Calculated properties

crystal & symmetry & method & ΔE(VB1–VB2) [eV] \\
\hline
potassium hexabromohafnate & Fm$\bar{3}$m & r2SCAN+rVV10 & 0.00 \\
C4H12AlF5N10 & Fdd2 & r2SCAN+rVV10 & 0.00 \\
CdZn$_2$(BO$_3$)$_2$ & P1 & r²SCAN & 0.21 \\
In2GeTe4 & I-4 & r2SCAN+rVV10 & 1.31 \\
C$_{22}$H$_{26}$O$_6$S & Amm2 & r2SCAN+rVV10 & 0.37 \\
K$_2$PbHgI$_4$ & C2/m & r2SCAN+rVV10 & 0.00 \\
M'-erbium tantalate & - & r²SCAN & 0.10 \\
SrYF$_5$ & C2/c & r²SCAN & 0.16 \\
Ag$_2$CdSiSe$_4$ & I$\bar{4}$2m & r2SCAN+rVV10 & 0.00 \\
YSF & Pnma & r²SCAN & 0.00 \\
Rb$_2$TlZrOF$_5$ & I4mm & r²SCAN & 1.08 \\
K$_3$Y(BO$_3$)$_2$ & P$\bar{3}$m1 & r²SCAN & 0.20 \\
YZrSbO$_6$ & P$\bar{3}$1c & r²SCAN & 0.00 \\
K2PtAs2 & Cmcm & r2SCAN+rVV10 & 0.92 \\
NaSr$_2$LaSe$_4$ & P2/m & r2SCAN+rVV10 & 0.00 \\
BiAlO$_3$ & P4mm & r²SCAN & 1.53 \\
BaLuAgSe$_2$S & Cmcm & r2SCAN+rVV10 & 0.07 \\
SrTeO3 & Pnma & r²SCAN & 0.01 \\
BaCuScTeS$_2$ & Cmcm & r2SCAN+rVV10 & 0.24 \\
barium zinc orthosilicate & Cm & r²SCAN & 0.10 \\
Cs$_3$AcV$_2$O$_8$ & P$\bar{3}$m1 & r²SCAN & 0.00 \\
palladium pyrophosphate & C2/c & r²SCAN & 0.00 \\
C$_3$H$_9$NOSi & P2$_1$/c & r2SCAN+rVV10 & 0.00 \\
Tm$_2$GeI$_2$ & R$\bar{3}$m & r2SCAN+rVV10 & 0.00 \\